Calculated properties

Formula; Space group; Theory; Result; experimental value
cubic CoScTe; F-43m; r²SCAN+rVV10; "calculated density 7.13 g/cm³; decomposition energy ΔE_d (compound minus competing phases) 134 meV atom⁻¹; crystal binding energy relative to isolated atoms 4.70 eV per atom"; -
tetragonal CaFe₂P₂; I4/mmm; DFT-r2SCAN; "calculated density 4.42 g/cm³; decomposition energy ΔE_d (compound minus competing phases) -48 meV atom⁻¹; crystal binding energy relative to isolated atoms 4.39 eV per atom; electronic density of states at the Fermi level N(E_F) 0.11 per eV per atom"; -
rhombohedral CsBO₂ (cesium metaborate); R-3c; DFT-r2SCAN; "calculated density 3.86 g/cm³; decomposition energy ΔE_d (compound minus competing phases) -54 meV atom⁻¹; crystal binding energy relative to isolated atoms 5.57 eV per atom"; CsBO2 (cubic): density 3.7 g/cm³ (approximate)
rhombohedral ordered CdTe₀.₈S₀.₂; R3m; r²SCAN+rVV10; "calculated density 5.62 g/cm³; decomposition energy ΔE_d (compound minus competing phases) 32 meV atom⁻¹; crystal binding energy relative to isolated atoms 2.50 eV per atom"; -
Zn7Mo6O24; P-1; r²SCAN+U; "calculated density 4.61 g/cm³; decomposition energy ΔE_d (compound minus competing phases) 65 meV atom⁻¹"; -
rhombohedral ordered ZnTe₀.₂₅Se₀.₇₅; R3m; r²SCAN+rVV10; "calculated density 5.46 g/cm³; decomposition energy ΔE_d (compound minus competing phases) 23 meV atom⁻¹; crystal binding energy relative to isolated atoms 2.90 eV per atom"; -
tetragonal N₅Rb₃W₂; I4₁; DFT-r2SCAN; "calculated density 5.42 g/cm³; decomposition energy ΔE_d (compound minus competing phases) 15 meV atom⁻¹; crystal binding energy relative to isolated atoms 4.83 eV per atom"; -
YRhGe; Pnma; DFT-r2SCAN; "calculated density 7.82 g/cm³; decomposition energy ΔE_d (compound minus competing phases) -31 meV atom⁻¹; crystal binding energy relative to isolated atoms 5.53 eV per atom; electronic density of states at the Fermi level N(E_F) 0.40 per eV per atom"; -
tetragonal ordered Hg₀.₈Cd₀.₂Se; I-4; DFT-r2SCAN; "calculated density 7.39 g/cm³; decomposition energy ΔE_d (compound minus competing phases) 7 meV atom⁻¹; crystal binding energy relative to isolated atoms 1.91 eV per atom; electronic density of states at the Fermi level N(E_F) 0.00 per eV per atom"; -
orthorhombic Ga₆La₄O₁₅; Ima2; DFT-r2SCAN; "calculated density 5.94 g/cm³; decomposition energy ΔE_d (compound minus competing phases) 12 meV atom⁻¹; crystal binding energy relative to isolated atoms 5.79 eV per atom"; -
CsErMgTe3; Cmcm; DFT-r2SCAN; "calculated density 5.17 g/cm³; decomposition energy ΔE_d (compound minus competing phases) -7 meV atom⁻¹"; -
BaCd2V2O8; P-3; r²SCAN+U; "calculated density 4.06 g/cm³; decomposition energy ΔE_d (compound minus competing phases) 56 meV atom⁻¹"; -